Calculated properties

With GGA-PBE, we obtain for K2AgSbS4 [Fddd] an effective mass of electrons of 0.40 m0. Calculations on ordered Sn0.5Si0.5O2 [P21, monoclinic] (biaxially strained by -1% in the (010) plane) with PBE0@PBE (remark: doubtful: the step to a band edge, which was taken from another method's bands, may not hold here) yield a computed energy band gap of 5.00 eV. Calculations on V2CaPbO6 [P4/mmm, tetragonal] with SevenNet-0 (machine-learned potential) (remark: without LO-TO splitting) yield a highest Γ-point phonon frequency of 597 cm⁻¹. Experiment gives unstrained MgSe (zinc blende, F-43m) a band gap of 4.05 eV (300 K). Calculations on rock-salt MgSe [Fm-3m, cubic] (biaxially strained by -1.2% in the (111) plane) with r²SCAN yield a computed energy band gap of 2.47 eV. With HSE, we obtain for a sheet of MoTe2 an EA of 3.67 eV. With MACE-MPA-0 (machine-learned potential), we obtain for SrBaSb4O12 [P2/m, monoclinic] (uniaxially strained by +2.25% along [100]) a strain energy Es of 3.858 meV per atom and a uniaxial stress σ (positive in tension) of 3.547 GPa. Calculations on ReMnAl2Pb2 [P-4m2] with GGA-PBE (remark: doubtful: it includes the strain energy of another functional's geometry) yield a formation energy of 0.21 eV atom⁻¹. With GGA-PBE, we obtain for MoCrBiAgO8 [I-4, tetragonal] (biaxially strained by -1% in the (110) plane) a strain energy Es of 0.790 meV per atom and a mean in-plane stress σ∥ (positive = tensile) of -1.016 GPa. Calculations on AgNS2 [Imm2, orthorhombic] with r²SCAN+D3(BJ) yield a mean density of states in a window of roughly ±0.2 eV centred on EF of 0.394 states/eV per atom and an average band velocity magnitude at EF of 5.234 10⁵ m/s. Calculations on Cd3Zn2S3Se2 [R3m] (-1.5% uniaxial strain along [1-100]) with Stillinger-Weber (force field) yield a strain energy Es of 1.707 meV per atom and a uniaxial stress σ (positive in tension) of -1.504 GPa. Calculations on BiMg2 [P6/mmm, hexagonal] with PET-OMat-S (machine-learned potential) yield a V/N of 26.3 Å³/atom. Calculations on AlGa2PAs2 [Cm, monoclinic] (biaxially strained by +2% in the (001) plane) with GGA-PBEsol yield an effective mass of electrons of 0.07 m0.